Computed values

Task: estimate the PBEsol result for a BaTiO3/BaZrO3 superlattice (perovskite structure, (110) orientation) (2 and 2 cation planes in turn, stress-free, space group Pma2, pseudocubic axes a ≤ b, single domain at 0 K and fixed strain) (remark: the same calculation in r2SCAN+rVV10 missed its lab check; the cell is polar, so this may be a frozen ferroelectric's response).
Answer: lowest principal static dielectric constant 32.8, middle eigenvalue of the static dielectric tensor 89.8 and ε_static (largest eigenvalue) 108

Q: What does r2SCAN+rVV10 with PBEsol's Born charges and ε∞ give for a BaTiO3/BaZrO3 superlattice (perovskite structure, (111) orientation) (3 and 1 cation planes in turn, stress-free, space group Cm, pseudocubic axes a ≤ b ≤ c, single domain at 0 K and fixed strain) (remark: this method missed its lab check; functionals give different space groups; the cell is polar, so this may be a frozen ferroelectric's response)?
A: The lowest principal static dielectric constant is 48.3, the middle eigenvalue of the static dielectric tensor is 92.8 and the ε_static (largest eigenvalue) is 164.

Q: What does LDA give for TiO2:Ga,Cl (rutile, 1 Ga_Ti + 1 Cl_O in 16 f.u.) (most stable configuration found, fully relaxed cell, monoclinic Cm, parent rutile axes with a ≤ b, monodomain, constant strain, T = 0 K) (remark: the same calculation in r2SCAN+rVV10 missed its lab check; the rutile cell can't hold a distortion that may lower it; the cell is polar, so this may be a frozen ferroelectric's response; undoped rutile TiO2 comes out much too soft)?
A: The lowest principal static dielectric constant is 65.7, the middle eigenvalue of the static dielectric tensor is 137 and the ε_static (largest eigenvalue) is 360.

Q: What does r2SCAN+rVV10 with PBEsol's Born charges and ε∞ give for the 8-formula-unit CaTiO3 perovskite supercell with 4 Bi substituted for Ca and 4 Sc for Ti (one SQS cell, fully relaxed to zero stress, Cc symmetry, pseudocubic axes with a ≤ b ≤ c, single domain at 0 K, constant strain) (remark: this method missed its lab check; the perovskite cell's tilts and polarity may come from its cation order; the cell is polar, so this may be a frozen ferroelectric's response; r2SCAN+rVV10 overestimates undoped CaTiO3's permittivity)?
A: The lowest principal static dielectric constant is 41.9, the middle eigenvalue of the static dielectric tensor is 54.2 and the ε_static (largest eigenvalue) is 54.6.